First-principles data

| Crystal | System | Functional | Remark | Vertical level above valence band of bixbyite In2O3 (charge 0 to +1) [eV] | E_relax after vertical transition (0 → +1) [eV] | Mass-weighted structural difference between the equilibrium geometries in charge states +1 and 0 [amu^½ Å] |
|---|---|---|---|---|---|---|
| an O vacancy near the interface of amorphous Al2O3 on bixbyite In2O3(001) | 3.0 Å into the amorphous Al2O3 from interface 1, at a site bonded to 3 Al | HSE06 | one site in one model; one charge is only metastable; this method missed its lab check; includes rebonding | 1.23 | 1.57 | 3.3 |